When LaYTl2S4 in P2/m (+1.6% biaxial strain in the (001) plane) is calculated with DSH, the calculated band gap is 2.64 eV. We ran DFT-r2SCAN on Mg2GeO4 in P-3m1 (on the lattice of Mg2SiO4) and found that its calculated band gap is 4.66 eV. When Mg2GeO4 (spinel, Fd-3m) is measured, the optical gap is 5.1 eV (film, spectroscopic ellipsometry). We ran HSE06+D3 on C2HgN2S2 in C2/m, #12 (at 1.5 GPa) and found that its calculated band gap is 3.45 eV. We ran HSEsol on Ga3Al2AsSb4 in Imm2, #44 (-0.75% uniaxial strain along [010]) and found that its calculated band gap is 0.93 eV. We ran r2SCANh on LiNbO3-type ZnTiO3 in R3c and found that its calculated band gap is 4.20 eV. Measurements on ZnTiO3 (R-3) find a band gap of 3.1 eV. When TiSi3C4 in P3m1, #156 (at 7.5 GPa) is calculated with DFT-PBEsol, the calculated band gap is 1.02 eV. We ran r2SCAN+rVV10 on Ge3S2Se in Cmcm, #63 and found that its calculated band gap is 0.25 eV. When TaRuCo in P6_3/mmc, #194 (+1.5% uniaxial strain along [0001]) is calculated with DFT-r2SCAN, the calculated band gap is 0.00 eV. When SrAlPt2Sn in I-4m2, #119 is calculated with DFT (LDA), the calculated band gap is 0.00 eV. When InGa2P2As in I-4m2, #119 (at 1 GPa) is calculated with DFT-HSE06, the calculated band gap is 1.68 eV. We ran SG4 on CsInBiH in P3m1, #156 (remark: doubtful: the gap is so narrow that the bands may be crossed or inverted) and found that its calculated band gap is 0.07 eV. We ran AM05 on InGaAl2N4 in C2/m, #12 (at 5 GPa) and found that its calculated band gap is 2.21 eV. When Sr2MgAlIn2 in Cm, #8 is calculated with HSEsol+SOC, the calculated band gap is 0.00 eV. When LaCo in R-3m is calculated with DFT-HSE06, the calculated band gap is 0.00 eV. When ordered Sr0.5Ca0.5I2 in Cmmm, #65 is calculated with DFT-HSE06, the calculated band gap is 4.55 eV. When ordered Mg0.5Zn0.5Se in R3m, #160 is calculated with GW (G₀W₀@PBE), the calculated band gap is 2.88 eV.